r²SCAN+rVV10 gives Ca4Y3ScTe8 in #166 a magnetic moment at the Sc site of 0.11 μB.
r²SCAN+rVV10 gives Tl2CeNpSe4 in #10 a magnetic moment at the Ce site of 1.01 μB.
r2SCAN gives Hf2CuAl3 in #194 a magnetic moment at the Hf site of 0.35 μB and a magnetic moment at the Cu site of 0.03 μB.
r2SCAN predicts that CuZnRuO4 in Imma has a magnetic moment at the Cu site of -0.57 μB and a magnetic moment at the Ru site of 1.10 μB.
r²SCAN+U gives Ca2PbCuF8 in P-1 a magnetic moment at the Cu site of 0.79 μB.
r2SCAN predicts that NbMnPd2 in #123 has a magnetic moment at the Nb site of -1.09 μB, a magnetic moment at the Mn site of 3.48 μB and a magnetic moment at the Pd site of -0.06 μB.
r2SCAN predicts that CoPt6In in #123 has a magnetic moment at the Co site of 2.39 μB.
r²SCAN+rVV10 predicts that Ba2AuUS5 in #36 has a magnetic moment at the U site of 1.48 μB.
r2SCAN gives Sc2Fe3Rh in P63/mmc a magnetic moment at the Sc site of -0.58 μB, a magnetic moment at the Fe site of 2.73 μB and a magnetic moment at the Rh site of 0.59 μB.
r²SCAN+U predicts that BaLa2Mn2O7 in #139 has a magnetic moment at the Mn site of 3.50 μB.
r²SCAN+U gives PbCdMnF6 in P-31c a magnetic moment at the Mn site of 4.27 μB.
r²SCAN+U gives CeCr4Am3O12 in #6 a magnetic moment at the Ce site of 0.87 μB.